{"formula": "Ag2Al2Se3S", "sg": "C2", "case": "(110) surface, ending in Ag over Se, from the bulk band edges", "xc": "HSE06 hybrid DFT", "ionization potential [eV]": 6.22}
{"formula": "trigonal CdZnSeS(10-12) slab", "sg": "P3m1", "case": "terminated by half a plane of Cd over S, from the bulk band edges", "xc": "r2SCAN meta-GGA", "ionization potential [eV]": 6.39}
{"formula": "orthorhombic Na2LiGaAs2(1 1 0) slab", "sg": "Cmce", "case": "terminated by Na over As and Ga, from the bulk band edges", "xc": "r2SCAN meta-GGA", "ionization potential [eV]": 4.16}
{"formula": "low-temperature tetragonal La2NiO4(1 1 2) slab", "case": "terminated by O over half a plane of O and LaO, from the bulk band edges", "xc": "r2SCAN+U", "ionization potential [eV]": 4.16}